Computed values

CuRh [P4/mmm] by MS2 => ΔH_mix from the Fm-3m end members Rh and Cu 173.6 meV per atom